Calculated properties

HSE06 ΔSCF predicts that an In atom (bonded to 6 O at 1.99 to 2.46 Å; 3.6 Å from the defect's centre; 6.6 Å into the amorphous In3GaZn2O8 from the other interface) at an O vacancy (charge +2; 6.8 Å into the amorphous In3GaZn2O8 from the interface) in a stack of all-amorphous Al2O3-on-In3GaZn2O8 stack (remark: atoms' shifts narrowly missed their lab check; one small model of the interface; includes a wider rearrangement of the stack; an unsure alignment) has an In 3d binding energy shift with respect to the same atom without the defect of 0.16 eV.
DD-r²SCAN predicts that the (Va_O–C_O) defect complex in α-aluminium oxide (net spin 1 μB at charge +3 and 0 μB at charge +2) (remark: it has rearranged away from the named sites; one charge is never the lowest (negative U)) has a (3+/2+) defect level above the top of the valence band of 3.33 eV and a (3+/2+) defect level below the bottom of the conduction band of 6.82 eV.
optB88-vdW//rev-vdW-DF2 predicts that the reaction Ru(C2H5)Cp(CO)2* → RuCp(CO)2* + C2H5* on Ru(0001) precovered with 7.5 NH per nm² (1.59 nm² cell) (remark: the same calculation in rev-vdW-DF2 missed its lab check on clean surfaces' barriers; the layer has a lower arrangement that the search missed) has an activation energy (E_a) relative to the adsorbed reactant state of 1.10 eV.
optB88-vdW//rev-vdW-DF2 gives Si3H8* dissociation to SiH3SiH2SiH2* + H* on the (10-12) face of Si-terminated NbSi2 carrying 3.9 N(CH3)2 per nm² (1.53 nm² cell) (remark: the same calculation in rev-vdW-DF2 missed its lab check on clean surfaces' barriers; the surface itself rearranges; the layer rearranges into a higher form than its reference, and a lower one may exist; it binds differently on the clean surface) a coverage-induced shift of the transition-state energy from its clean-surface value, both relative to the gas phase of 0.93 eV.
r²SCAN+rVV10//rev-vdW-DF2 predicts that bond scission in Mo(C6H6)2(NH3)* to give Mo(C6H6)(NH3)* and C6H6* on a β-Mo2N(001) slab terminated by Mo and N atoms (remark: this method puts whole depositions too far uphill; an adsorbate's ring lies on the surface, and has nearly left its metal; close to its periodic image, so may depend on the cell's size) has a ΔE_r (each adsorbed species calculated separately) of -0.45 eV.
r²SCAN+rVV10 gives the ligand transfer F* + GaCl3 → Cl* + GaFCl2, which hands Cl to a top Hf atom (originally bonded to 5 F and 1 O) on amorphous HfO2 (6.7 F nm⁻²) (1.19 nm² cell) (remark: not checked against measurements; one patch of a glass that a learned potential made; the surface is metastable, as it has a lower form) a pre-reaction adsorption energy, negative for a bound state of -1.64 eV, a net reaction energy including product desorption, relative to the separated reactants of 0.60 eV, a final-state energy before desorption, relative to the separated reactants of -1.19 eV and a ΔE_des of the gaseous product of 1.78 eV.
DFT-r2SCAN gives Pmc2₁ MgZnO2 with an Ce-for-Zn substitution level of 3.12% (6.6×10²⁰ cm⁻³) (ordered alloy, periodic array of neutral dopants, at the undoped r2SCAN lattice, no spin-orbit coupling) (remark: not checked against measurements; its carriers are neither clearly free nor bound) a mean energy of the lowest minority-spin Ce f level in the conduction band (above the valence band edge) of 5.08 eV, a bottom of the lowest minority-spin Ce f level in the conduction band (above the valence band edge) of 4.55 eV, a top of the lowest minority-spin Ce f level in the conduction band (above the valence band edge) of 5.34 eV, a filling of the lowest minority-spin Ce f level in the conduction band of 0.0 % and a share on Ce of the lowest minority-spin Ce f level in the conduction band of 80 %.
r²SCAN ΔSCF on r²SCAN+rVV10 geometries gives a C atom (in a molecule with no bond to the surface; bonded to H and 2 C; one of 5 alike) of intact adsorbed SiPh(OMe)3 on trimethylsilylated α-cristobalite SiO2(101) (2.4 OSiMe3/nm², 2.4 OH/nm²) (coverage 0.61 per nm²) (remark: its lab check passed, but had no case like this; one of several forms of this termination) a C 1s BE (vs. E_vac of the adsorbate-free surface, one-point calibration to experiment) of 289.98 eV.